First-principles data

| Formula | Space group | Functional | Cell volume per atom [Å3/atom] |
|---|---|---|---|
| tetragonal Ba₂SeH₂ | I4/mmm | SCAN | 24.4 |
| In4P3As | Pmm2 | r2SCAN | 26.4 |